## KCd4BiAs4 (space group P2/m)
r2SCAN+rVV10 results
volumetric mass density: 6.54 g/cm^3
E_coh: 2.34 eV/atom
total density of states (TDOS) at E_F: 0.005 per eV per atom

## monoclinic FeTiAsSe2 (space group No. 11)
r2SCAN+rVV10 results
atomic volume: 19.1 A^3/atom

## orthorhombic K5HfO3N (space group No. 61)
r2SCAN results
formation energy: -1.57 eV/atom

## monoclinic Mn3SiO8 (space group No. 12), double counting: following, kelvin: 600
r2SCAN+DMFT at 600 K results
magnetic-ion PDOS normalized to the total DOS at the poorer DMFT gap edge (0 when the gap is absent or determined by a wide band): 50 %